1. decomposition of chemisorbed or physisorbed Hf(NH2)I2 to surface-bound Hf(NH2)I and I on Hf/N-terminated HfN(100): RPBE//rev-vdW-DF2 (remark: this method puts whole depositions too far uphill; the program warned about an electronic state) reaction energy (each species adsorbed separately) -0.24 eV
2. amorphous MoO3 with 4.1 OH per nm² (a model of molybdenum's native oxide), reaction H2 → H* + H*, 1.46 nm² cell: r2SCAN+rVV10 (remark: not checked against measurements; one patch of a glass that a learned potential made) reaction energy (from the separated reactants to the adsorbed products, with the surface annealed) 1.02 eV
3. bare C54 TiSi2(001) surface, reaction MoCp2H2 → MoH(C5H5)2* + H* (MoCp2H2 = bis(cyclopentadienyl)dihydridomolybdenum), surface cell area 1.57 nm²: RPBE//r2SCAN+rVV10 (remark: not checked against measurements; a structure isn't fully relaxed; the slab has a lower form) reaction energy (from the separated reactants to the adsorbed products) -0.47 eV
4. phosphosilicate glass with one P to eight Si (modelled as Si32P4O74), reaction P-O + H2O → P-OH + H-O of one molecule with one P-O bond, at one 1.59 Å bond picked as typical, with the attacked P bonded to 4 O, and the leaving O to 2 P at an angle of 133° to the bond: r2SCAN on r2SCAN+rVV10 geometries (remark: the same calculation in r2SCAN+rVV10 missed its lab check on reaction energies; the glass is a bond-switching model) reaction energy (from the free gas and the empty glass, negative if favourable) 0.02 eV
5. Cu2O(100) with 5.6 bridging OH per nm² (a model of copper's native oxide), reaction O-H* + Ru(EtCp)(NC4H4) → O-Ru(NC4H4)* + EtCpH (Ru(EtCp)(NC4H4) = (ethylcyclopentadienyl)(pyrrolyl)ruthenium), 1.43 nm² cell: HSE06-D3(BJ)//r2SCAN+rVV10 (remark: not checked against measurements) reaction energy (from the separated reactants to the adsorbed products) 0.77 eV, reaction energy (from the separated reactants to the separated products) 1.48 eV, desorption energy of the gaseous product 0.70 eV
6. forward step Ni(CH3N(CH3)CH2C(CH3)O)* → Ni* + CH3N(CH3)CH2C(CH3)O* on the mixed Ni/Si-terminated NiSi(111) surface: RPBE//rev-vdW-DF2 (remark: this method puts whole depositions too far uphill) reaction energy (each species adsorbed separately) -0.16 eV
7. *SiHN(C(CH3)(NCH3))(CH3) → *SiN(C(CH3)(NCH3))(CH3) + *H over Ru(10-11): RPBE//rev-vdW-DF2 (remark: not checked against measurements) reaction energy (each species adsorbed separately) -0.48 eV
8. the reaction WO2F* → WOF* + O* on W(110): RPBE//rev-vdW-DF2 (remark: this method puts whole depositions too far uphill) reaction energy (each species adsorbed separately) -0.77 eV
9. reaction MoCp2(NH)* + H* → MoCp(NH)* + CpH* on Mo/N-terminated β-Mo2N(001): RPBE//rev-vdW-DF2 (remark: this method puts whole depositions too far uphill; the program warned about an electronic state) reaction energy (each species adsorbed separately) -1.28 eV
10. amorphous WO3 with 4.1 OH per nm² (a model of tungsten's native oxide), reaction H2 → H* + H*, 1.46 nm² cell: r2SCAN+rVV10 (remark: not checked against measurements; one patch of a glass that a learned potential made) reaction energy (from the separated reactants to the adsorbed products) 0.95 eV
11. clean Cu(111), reaction C2H5S* → C2H5* + S* at a full inhibitor layer of ethanethiol (bound by EtSH → C2H5S* + ½ H2; 6.1 per nm²), surface cell area 1.48 nm²: RPBE//r2SCAN+rVV10 (remark: r2SCAN+rVV10 missed its lab check on layers' densities and losses; the products may lie far above their lowest places) reaction energy (to the adsorbed products) 0.64 eV
12. Nb(110) with 0.8 Cl per nm² on its terrace, etch step *NbCl2 + *Cl → NbCl3(g) (the Nb is an adatom, and takes Cl from the terrace), 1.23 nm² cell: RPBE//r2SCAN+rVV10 (remark: not checked against measurements) reaction energy (to the adsorbed products, before desorption) 0.46 eV, reaction energy (to the adsorbed product in its lowest form found) 0.47 eV
13. the reaction CHCCC* → CHC* + C2* on Al-terminated Al3Ta(110): optB88-vdW//rev-vdW-DF2 (remark: not checked against measurements) reaction energy (each species adsorbed separately) 0.55 eV
14. *AlH3Cl + *ScCl2 → *AlH2Cl + *ScHCl2 on the mixed Al/Sc-terminated Al3Sc(111) surface: optB88-vdW//rev-vdW-DF2 (remark: this method puts whole depositions too far uphill) reaction energy (each species adsorbed separately) -0.32 eV
15. hydroxylated monoclinic ZrO2(-111), with 4.5 bridging OH per nm², reaction O-H* + Hf(NMe2)4 → O-Hf(NMe2)3* + HNMe2 (Hf(NMe2)4 = tetrakis(dimethylamido)hafnium) at a full inhibitor layer of butanethiol (bound by BuSH + OH* → C4H9S* + H2O; 3.0 per nm²), less one molecule per cell,, 1.33 nm² cell: optB88-vdW//r2SCAN+rVV10 (remark: not checked against measurements) reaction energy (from the separated reactants to the adsorbed products) -1.27 eV
16. I-transfer step from adsorbed SiI2(CH3)2 to the Mo(110) surface, SiI2(CH3)2* → SiI(CH3)2* + I*: optB88-vdW//rev-vdW-DF2 (remark: not checked against measurements) reaction energy (each species adsorbed separately) -0.44 eV
17. CH2C* dissociation into CH2* and C* on the Al-terminated Al3Ti(110) surface: RPBE//rev-vdW-DF2 (remark: not checked against measurements) reaction energy (each species adsorbed separately) 0.75 eV
18. otherwise clean GaAs(001)-β2(2×4) surface, reaction H* + H* → H2(g) (recombinative desorption) at a threefold atom at the trench's edge and the dimer atom that it bears (Ga-H and As-H), 2.55 nm² supercell: rev-vdW-DF2//r2SCAN+rVV10 (remark: not checked against measurements) reaction energy (to the separated products) 0.07 eV, reaction energy (to the adsorbed products, before desorption) 0.01 eV, desorption energy of the gaseous product 0.06 eV
19. amorphous Si40O40N18C10H14 cell representing SiOCN with 11 at.% H, reaction Si-N + HCl → Si-Cl + H-N of one molecule with one Si-N bond, typical-bond average, N = 3: rev-vdW-DF2 on r2SCAN+rVV10 geometries (remark: the same calculation in r2SCAN+rVV10 missed its lab check on reaction energies; the glass is a bond-switching model; many such bonds gave no path; at some sites the attacked bond doesn't fully break) reaction energy (from the free gas and the empty glass, negative if favourable) 0.96 eV
20. the reaction AlF2I* → AlF2* + I* on Al/Ir-terminated IrAl(110): RPBE//rev-vdW-DF2 (remark: this method puts whole depositions too far uphill; a pose with a barely broken bond is lower) reaction energy (each species adsorbed separately) -0.37 eV
21. OH-terminated amorphous SiO2 (4.1 OH nm⁻²), reaction O-H* + Hf(OiPr)4 → O-Hf(OiPr)3* + iPrOH (Hf(OiPr)4 = tetraisopropoxohafnium) at a full inhibitor layer of bis(dimethylamino)dimethylsilane (bound by SiMe2(NMe2)2 + H* → SiC4H12N* + C2H7N; 2.1 per nm²), surface cell area 1.45 nm²: ωB97M-V//r2SCAN+rVV10 (remark: not checked against measurements; one patch of a glass that a learned potential made; the separated products may be too high; the slab has a lower form) reaction energy (from the separated reactants to the separated products) -0.52 eV
22. reaction Si2* → 2 Si* on Si-terminated IrSi(011) (axes b < a < c): optB88-vdW//rev-vdW-DF2 (remark: not checked against measurements) reaction energy (each species adsorbed separately) -0.26 eV
23. Si(111) capped by a monolayer of Cl, one on each topmost Si, etch step (*Si)2SiCl2 → the surface without it + SiCl2(g) (SiCl2 leaving; once the site has reacted with 1 HCl), 1.15 nm² supercell: r2SCAN+rVV10 (remark: not checked against measurements; includes the strain of a crowded layer) reaction energy (to the adsorbed products, before desorption) 1.79 eV
24. H-transfer step from adsorbed CH3NC(CH3)NCH2 to the Co(0001) surface, CH3NC(CH3)NCH2* → CH3NC(CH3)NCH* + H*: RPBE//rev-vdW-DF2 (remark: not checked against measurements) reaction energy (each species adsorbed separately) -0.13 eV
25. scission of SiFN(CH3)2* into SiN(CH3)2* and F* on the (100) face of the δ phase of Ni2Si terminated by Ni (axes b < a < c): RPBE//rev-vdW-DF2 (remark: not checked against measurements) reaction energy (each species adsorbed separately) 0.69 eV
26. amorphous SiCN:H dielectric whose H atomic fraction is 21% (represented by Si46N32C26H28), reaction Si-C + NH3 → Si-NH2 + H-C of one molecule with one Si-C bond, one typical bond, r = 1.88 Å, θ(Si–C–X) = 109°/114°/116°, nearest neighbors of attacked Si: 2 N and 2 C, of leaving C: 1 H and 3 Si: PBE0-D3(BJ) on r2SCAN+rVV10 geometries (remark: the same calculation in r2SCAN+rVV10 missed its lab check on reaction energies; the glass is a bond-switching model; this glass's gap and easiest reactions may be those of defects) reaction energy (from the free gas and the empty glass, negative if favourable) -0.14 eV
27. cyclo[C(CH2CH3)(O)CHCHCHCH](ads) + O(ads) → cyclo[C(CH2CH3)(O)CHCCHCH](ads) + OH(ads) on Ir(211): rev-vdW-DF2 (remark: not checked against measurements) reaction energy (each species adsorbed separately) 0.69 eV
28. bare Ti(0001), etch step CCl4(g) → CCl (on 4 Ti) + 3 Cl (each on 3 Ti) (CCl4 breaking its C-Cl bond), 1.19 nm² cell: rev-vdW-DF2//r2SCAN+rVV10 (remark: not checked against measurements; its electronic state is in doubt; r2SCAN+rVV10's magnetism here may be an artefact) reaction energy (from the separated reactants to the product) -11.36 eV
29. the reaction CH3C(O)O* → CH2C(O)O* + H* on Rh(111): RPBE//rev-vdW-DF2 (remark: not checked against measurements) reaction energy (each species adsorbed separately) 0.80 eV
30. the reaction cyclo[C(CH2CH3)(SiCl)CHCHCHCH]* → (EtCp)* + SiCl* on Si-terminated NiSi2(111): RPBE//rev-vdW-DF2 (remark: not checked against measurements) reaction energy (each species adsorbed separately) -0.04 eV
31. GaN(0001), with three Cl for every four top Ga atoms, etch step *GaCl2 + *N + HF(g) + H2O(g) → *GaCl2-F + *N-H + H2O(g) (HF splitting its H-F bond over GaCl2 and N, with H2O as the proton's relay), 1.05 nm² supercell: HSE06-D3(BJ)//r2SCAN+rVV10 (remark: not checked against measurements; other bonds change too; the polar slab has an unscreened field; the product isn't quite the equation's) reaction energy (from the separated reactants to the separated products) 0.57 eV, reaction energy (from the separated reactants to the adsorbed products, before desorption) -0.41 eV, desorption energy of the gaseous product 0.98 eV
32. CH2CCHC* → CH2CCC* + H* on the Sc/Si-terminated ScSi(010) surface (lattice constants c < a < b): RPBE//rev-vdW-DF2 (remark: not checked against measurements) reaction energy (each species adsorbed separately) 0.29 eV